Within r2SCAN, Ba2PdO4 [I4/mmm] is found to have a cell volume per atom of 15.6 Å³/atom.
Within r²SCAN+rVV10, Y6SnAs2Se3 [C2/m] is found to have a cell volume per atom of 25.1 Å³/atom.
RbNa₂SbCl₆ [#146] was studied in r²SCAN+rVV10, where its cell volume per atom equals 28.2 Å³/atom.
Y₃TeBr₇ [#8] was studied in r²SCAN+rVV10, where its cell volume per atom equals 34.6 Å³/atom.
Within r²SCAN+rVV10, Fr₂Cu₂VTe₄ [#21] is found to have a cell volume per atom of 32.6 Å³/atom.
RbMnCoAs₂ [#119] was studied in r2SCAN, where its cell volume per atom equals 22.7 Å³/atom.
PaOSCl [R3m] was studied in r²SCAN+rVV10, where its cell volume per atom equals 20.8 Å³/atom.
Within r²SCAN+rVV10, Na₂TlSbCl₆ [#146] is found to have a cell volume per atom of 27.8 Å³/atom.